DFT results

## one O atom filling a single Co vacancy 3.8 Å beneath the Co/Si-terminated (110) facet of CoSi<sub>2</sub>, O shifts off the site during geometry optimization
rev-vdW-DF2 results
perpendicular height of oxygen measured from the outermost atoms of the clean surface: -2.66 angstrom
shift of O from its lattice site: 1.13 angstrom
d<sub>min</sub>(O–Si): 1.72 angstrom
Bader effective charge of O: -1.61 e
maximum displacement of the host atoms: 0.27 angstrom

## YAG (Y<sub>3</sub>Al<sub>5</sub>O<sub>12</sub>) (Ia-3d), ruthenium interstitial, chemical potentials referenced to the elemental phases
HSE results
remark: a lower state may be missing; an unsure finite-size correction; a hybrid suits this metal reservoir poorly; not checked against measurements
formation energy at the VBM for charge state +5: -4.76 eV

## amorphous InGaZnO4 of low density (5.24 g/cm³), Ga atom (bonded to 4 O at 1.82 to 1.89 Å), defect-free, quenched sample 5
r²SCAN results
remark: such values missed their lab check; a learned potential made the glass
NQCC C_Q for Ga-71: 10.8 MHz
electric-field-gradient (EFG) asymmetry η: 0.35

## GeSi<sub>3</sub> (P-4m2), carbon interstitial, ordered phase of the alloy
HSE results
remark: a lower state may be missing; a charge may not be stable; this method missed its lab check
transition level ε(0/1-) measured from the VBM: 0.91 eV
transition level ε(0/1-) measured down from the CBM: 0.02 eV

## HfO<sub>2</sub> in the polar orthorhombic Pca2_1 structure with La replacing 6.25% and Y replacing 6.25% of the cations, charge-balanced by vacancies on 3.12% of the O sites, stress-free, one Hf<sub>28</sub>La<sub>2</sub>Y<sub>2</sub>O<sub>62</sub> SQS, monodomain, 1 = long axis, 3 = polarization direction with fluorite as the nonpolar reference
r²SCAN+rVV10 results
remark: not checked against measurements
elastic stiffness coefficient c11 (Voigt notation): 362 GPa
elastic stiffness coefficient c22 (Voigt notation): 384 GPa
elastic stiffness coefficient c33 (Voigt notation): 387 GPa
elastic stiffness coefficient c23 (Voigt notation): 136 GPa
elastic stiffness coefficient c13 (Voigt notation): 122 GPa
elastic stiffness coefficient c12 (Voigt notation): 150 GPa

## the gas-phase dissociative ionization e⁻ + BCl2(NEt2) → BCl2 + NEt2⁺ (rearranged) + 2 e⁻
r²SCAN-D4//ωB97X-D3(BJ) results
remark: not checked against measurements
thermodynamic threshold energy at 0 K: 10.20 eV

## interstitial H in amorphous In-Ga-Zn oxide (In:Ga:Zn = 2:3:1)
HISS + transition-state theory with r²SCAN prefactors results
remark: a learned potential made the glass; the activation energy is too high, to judge by measurements
sample-to-sample σ of the diffusion activation energy E<sub>a</sub>(D), charge +1, temperature range 100–400 °C: 0.13 eV

## O interstitial in an electrode/dielectric/electrode stack of amorphous Ta<sub>2</sub>O<sub>5</sub> between TiN(001), d = 1.9 Å from the electrode's outermost plane, interface 1, 8.6×10¹³ cm^-2
GGA-PBEsol results
remark: one site in one model; the defect moves or rebonds away from this site; another form of the defect shifts it differently; the oxide holds a little charge at the Fermi level; only its sign was checked against measurements
electron Schottky barrier shift (positive if the effective work function rises): 0.02 eV

## adsorbate-free Cu<sub>2</sub>O(111), ordered monolayer of the carboxylic acid C13H26O2 (R-COOH → RCOO* + H*, R = dodecyl, H* on a surface anion), coverage 4.84 molecules nm⁻², 3 per surface cell
rev-vdW-DF2 results
remark: this kind of calculation missed its lab check; a non-stoichiometric surface may be more stable; not every molecule is bonded to the surface; protons moved, so the layer isn't quite the equation's product; includes a rearrangement of the surface
SAM thickness (uncoated surface's top atom to molecules' top atom, H atoms excluded): 14.8 angstrom

## α-Ga2O3 (R-3c), Ge on Ga's site, charge +1, no free-carrier scattering, 1e20 defects/cm³, averaged over directions
r²SCAN + T-matrix and Boltzmann transport results
remark: this method missed its lab check on dopants that give free carriers; the defect's scattering is probably a little low
k<sub>L</sub> (T = 200 K): 27.4 W/(m·K)
k<sub>L</sub> (T = 400 K): 11.6 W/(m·K)
k<sub>L</sub> (T = 600 K): 7.46 W/(m·K)

## gas-phase ligand exchange Ir(acac)(cod) + SiH2Cl2 → Ir(cod)Cl + SiH2ClOC(CH3)(CHC(CH3)(O)), acac: acetylacetonate, cod: 1,5-cyclooctadiene
ωB97X-D3(BJ) results
length of the newly formed Ir–Cl bond in the first product: 2.29 angstrom
MBO of the newly formed Ir–Cl bond in product 1: 0.84
Hirshfeld charge of Ir in the first product: 0.24 e
length of the newly formed Si–O bond in the second product: 1.72 angstrom
Si–O Mayer bond order in the second product (new bond): 1.38
Si Hirshfeld charge (product 2): 0.35 e

## Cu(110) slab, initially bare, with Br surface coverage of 11.2 atoms per square nanometre, reaction Br(g) → Br(surface), surface unit cell of 0.72 nm²
rev-vdW-DF2//r²SCAN+rVV10 results
remark: r2SCAN+rVV10 missed its lab check; a rebuilt layer, which a real surface needn't reach
mean energy of reaction for building up this coverage from zero: -2.73 eV

## hydroxylated (0001) surface of α-quartz SiO<sub>2</sub> (geminal silanols, 9.7 OH/nm²), ordered monolayer of the aminosilane C10H17NSi (O-H* + R-SiMe2(NMe2) → O-SiMe2R* + HNMe2, R = phenyl), coverage 1.95 molecules nm⁻², 2 per surface cell
rev-vdW-DF2 results
average number of bonds to the surface: 1 per molecule
average Si–O bond length (molecule–surface): 1.69 angstrom

## IrCp(CO) adsorbed on Al/Ir-terminated IrAl(110)
rev-vdW-DF2 results
remark: this method missed its lab check
E<sub>f</sub> (vs. Ir(s), CH<sub>4</sub>(g), H<sub>2</sub>O(g), H<sub>2</sub>(g)): 6.30 eV

## vanadium silicide (VSi<sub>2</sub>) (P6<sub>2</sub>22), vanadium antisite on the silicon site
RPBE + dilute-defect thermodynamics results
remark: not checked against measurements
effective formation energy at 300 °C in the stoichiometric crystal: 1.91 eV
apparent defect formation energy at 300 °C, 0.2 at.% excess Si: 4.79 eV
apparent defect formation energy at 300 °C, 0.2 at.% excess V: 0.00 eV

## fcc Ir(311) slab with a clean, flat surface, p(1×1) cell
r²SCAN results
remark: not checked against measurements
share of reflected electrons that change band: 0.37

## Si<sub>36</sub>F<sub>8</sub>O<sub>68</sub> model of FSG (SiOF) containing 7 atom % F, reaction Si-F + HCl → Si-Cl + HF of one molecule with one Si-F bond, minimum from a search over such bonds
r²SCAN on r²SCAN+rVV10 geometries results
remark: the same calculation in r2SCAN+rVV10 missed its lab check on reaction energies; the glass is a bond-switching model
ΔE<sub>rxn</sub> (vs. free molecule + empty glass, by-product removed to the gas phase, negative = favourable): 0.56 eV

## pristine W(110), ordered monolayer of the alcohol C12H26O (R-OH → RO* + ½ H2, R = dodecyl), coverage 3.54 molecules nm⁻², 1 per surface cell
BEEF-vdW on rev-vdW-DF2 geometries results
remark: this kind of calculation missed its lab check; such changes were mostly too negative
ΔΦ: -2.07 eV

## P-O bond-breaking step in PSG wet etching by aqueous H<sub>3</sub>PO<sub>4</sub> (cluster model PO(OH)<sub>2</sub>-OSi(OH)<sub>3</sub>), microsolvated by 3 additional H2O, c(etchant) = 1 mol/L, direct path without an adduct
ωB97M-V/SMD//B3LYP-D4 results
remark: this method missed its lab check
electronic energy of the pre-reaction complex with respect to the separated reactants: -82.7 kJ mol⁻¹
electronic energy of the transition state relative to the separated reactants (P-O forms, P-O breaks and H transfer): 92.5 kJ/mol
ΔE<sub>elec</sub> of the product complex vs. separated reactants: -56.7 kJ mol⁻¹

## amorphous In-Ga-Zn oxide (In:Ga:Zn = 2:1:1), Zn atom (neighbours O at 1.90, 1.91, 2.05 and 2.31 Å; nearest metal Ga at 3.21 Å; 3.06 Å from the defect) at an O vacancy (charge +2; the missing O was bonded to 3 In and 1 Zn; nearest metals In at 2.1 Å, In at 2.4 Å, Zn at 2.5 Å, In at 2.8 Å and Zn at 3.1 Å)
HSE06 on r²SCAN geometries results
remark: such values missed their lab check; a learned potential made the glass; includes a lasting rearrangement of the glass
⁶⁷Zn quadrupolar coupling constant C_Q: 32.7 MHz
electric-field-gradient (EFG) asymmetry η: 0.83

## a-Al<sub>2</sub>O<sub>3</sub> with OH coverage of 7.2 nm⁻², N atom (in C8H25MoN4; bonded to H, 2 C and Mo; donating an H bond to O) of reacted Mo(NMe2)4 (turned into C8H25MoN4 (with H from the slab, on O)), adsorbed at an areal density of 0.90/nm²
PBEsol ΔSCF on r²SCAN+rVV10 geometries results
remark: not checked against measurements; one small patch, and a learned potential made the glass; the surface is metastable, as it has a lower form; other products may be lower
core-level N 1s binding-energy shift (relative to N bonded to 2 C and Mo in gaseous Mo(NMe2)4): 1.67 eV

## an isolated pair of neutral Te and Re atoms, lowest electronic state found, relative to the separate atoms
scalar-relativistic MP2 results
remark: not checked against measurements; lacks spin-orbit coupling, which matters here
interaction potential at an internuclear distance of 1.1 Å: 197.7 eV
interaction potential at an internuclear distance of 1.2 Å: 128.7 eV
interaction potential at an internuclear distance of 1.3 Å: 84.14 eV
interaction potential at an internuclear distance of 1.4 Å: 54.77 eV
interaction potential at an internuclear distance of 1.5 Å: 35.15 eV
interaction potential at an internuclear distance of 1.6 Å: 21.47 eV

## C (Fd-3m), interstitial Mo
DD-RSH-CAM results
remark: a lower state may be missing; not converged with the cell's size; this method missed its lab check on levels
E<sub>ZPL</sub> (electron capture, initial charge +1): 4.57 eV
d<sub>FC</sub> (electron capture, initial charge state +1): 0.43 eV
average phonon energy ⟨ħω⟩ for electron trapping at a defect of charge +1: 107 meV
HR factor S, lower limit (e⁻ capture, charge state +1): 4.0
classical NMP barrier (e⁻ capture, initial charge state +1): 10.04 eV
peak emission energy E<sub>em</sub> for electron capture at charge +1 (if radiative): 4.14 eV

## a-InGaZnO (In:Ga:Zn = 2:1:2), In atom (neighbours O at 2.02, 2.10, 2.20, 2.37 and 2.42 Å; nearest metal Zn at 3.15 Å; 2.07 Å from the defect) at an O vacancy (charge +2; the missing O was bonded to 2 In and 1 Zn; nearest metals In at 2.1 Å, In at 2.4 Å, Zn at 2.7 Å, Ga at 3.1 Å and Zn at 3.4 Å)
r²SCAN ΔSCF results
remark: not checked against measurements; a learned potential made the glass; without the cell's charged background, about 0.2 eV higher per unit of positive charge
core-electron binding energy shift ΔCEBE of In 3d from the In mean in the defect-free film: 0.70 eV